{"formula": "Cs3TlF4", "sg": "Pm-3m", "xc": "HSE06", "theoretical band-gap energy [eV]": 5.39}